Computed values

tetragonal ReV2H (105) (space group I-4m2) by DFT-r2SCAN → surface energy 2.87 J/m^2
Y2VO5 (space group Pnma) by DFT-HSE06 → calculated VBM–CBM gap 3.36 eV
monoclinic TiIn2Se5 (space group C2/m) by DFT-r2SCAN → shear modulus G 16 GPa, tensile modulus 42 GPa
rhombohedral AlGaGe4As2 (space group R3m) by r2SCAN+rVV10 → magnetization M 0.00 μB/atom
orthorhombic SnZrO4 (space group Cmmm), temperature: 300 by DFT-r2SCAN → lattice contribution to the c-axis thermal conductivity at room temperature from Boltzmann transport theory at the r2SCAN level 39.65 W/m·K
monoclinic V2Ti4Bi3K3O18 (space group P2) by DFT-r2SCAN (remark: without LO-TO splitting) → highest Γ-point phonon frequency 881 cm-1
hexagonal ReW2C3 (space group P-62c) by r2SCAN, with independent particles → film k at 365 nm 2.48, real part of the film's complex refractive index at 365 nm 4.02
smirnite (Bi2O5Te) by r2SCAN+rVV10 → E_f -1.33 eV/atom
cubic SnIrHf (space group F-43m) by DFT-r2SCAN → shear modulus G 49.3 GPa, tensile modulus 134 GPa
hexagonal Sn3Ir2Ni (space group P-6m2) by DFT-r2SCAN → magnetization M 0.00 μB/atom
TlCuHfS3 (space group Pnma) by DFT-r2SCAN → calculated VBM–CBM gap 0.97 eV
cubic NiAsTe (space group P213) by Meep, on r2SCAN → 365 nm extinction ratio as a wire-grid polarizer 32.6 dB, wire-grid transmittance T at λ = 365 nm 69 %
Zr4NbN2 (space group I4/mmm), spin-orbit: if heavy by r2SCAN with the coupling to phonons → Sommerfeld constant from r2SCAN with any spin-orbit coupling correction included 28.80 mJ/(mol K²)
hexagonal IrCo5 (space group P-62m) by DFT-r2SCAN → highest magnetic moment on any atom 1.97 μB, saturation magnetisation μ_0M_s 1.66 T, abs((N_↑ − N_↓)/(N_↑ + N_↓)) at E_F 64 %, energetic preference for ferromagnetism over the lowest-lying alternative ordering 137 meV per magnetic atom
orthorhombic Al4OsRu (space group F222) by DFT-HSE06 → average volume per atom 13.7 Å³/atom
Hf3NbN4 (space group Cmmm) by DFT-r2SCAN → E_f -1.71 eV/atom